ωB97M-V//ωB97X-D3(BJ) run on gas-phase ion-pair formation e⁻ + ZnCl(OPh) → Zn(OPh)⁺ + Cl⁻ + e⁻ (remark: not checked against measurements; a ground state's spin is unsure) finished: thermochemical onset at 0 K = 8.39 eV
r2SCAN-D4//ωB97X-D3(BJ) run on the gas-phase dissociative electron attachment e⁻ + InH3(PMe3) → InH2(PMe3)⁻ + H (remark: not checked against measurements) finished: thermochemical onset at 0 K = 2.13 eV
B2GP-PLYP-D3(BJ)//ωB97X-D3(BJ) run on gas-phase dissociative electron attachment e⁻ + isoprene → CH3C(CH2)CCH2⁻ + H, parent molecule: 2-methyl-1,3-butadiene (remark: not checked against measurements) finished: thermochemical onset at 0 K = 3.48 eV
r2SCAN-D4//ωB97X-D3(BJ) run on gas-phase dissociative ionization e⁻ + Ga(OEt)2 → Ga(OEt) + OEt⁺ (rearranged) + 2 e⁻ (remark: not checked against measurements) finished: thermochemical onset at 0 K = 8.00 eV
PBE0-D3(BJ)//ωB97X-D3(BJ) run on the gas-phase dissociative electron attachment e⁻ + Si(CF3)Cl3 → Si(CF3)Cl2 + Cl⁻ (remark: not checked against measurements) finished: thermochemical onset at 0 K = 1.10 eV
PBE0-D3(BJ)//ωB97X-D3(BJ) run on the gas-phase dissociative ionization e⁻ + BMe2(NHMe) → BMe(NHMe)⁺ + CH3 + 2 e⁻ (remark: not checked against measurements) finished: thermochemical onset at 0 K = 10.22 eV
ωB97M-V//ωB97X-D3(BJ) run on the gas-phase dissociative ionization e⁻ + RuH(PF3)3 → RuH(PF3)2 + PF3⁺ + 2 e⁻ (remark: not checked against measurements) finished: thermochemical onset at 0 K = 13.01 eV
CCSD(T)//ωB97X-D3(BJ) run on reaction PO2Br(g) + e⁻ → POBr⁺(g) + O⁻(g) + e⁻ (remark: not checked against measurements) finished: thermochemical onset at 0 K = 14.15 eV
CCSD(T)//ωB97X-D3(BJ) run on reaction TiHF(g) + e⁻ → TiH⁻(g) + F(g) (remark: not checked against measurements) finished: thermochemical onset at 0 K = 5.66 eV
r2SCAN-D4//ωB97X-D3(BJ) run on reaction WOCl(g) + e⁻ → WO⁺(g) + Cl⁻(g) + e⁻ (remark: not checked against measurements) finished: thermochemical onset at 0 K = 8.98 eV
r2SCAN-D4//ωB97X-D3(BJ) run on gas-phase reaction e + C2F3Cl → CFClCF + F⁺ + 2e, parent molecule: chlorotrifluoroethylene finished: thermochemical onset at 0 K = 22.82 eV
ωB97M-V//ωB97X-D3(BJ) run on gas-phase dissociative electron attachment e⁻ + Hf(vinyl)(OMe)3 → Hf(vinyl)(OMe)2 + OCH3⁻ (remark: not checked against measurements) finished: thermochemical onset at 0 K = 3.80 eV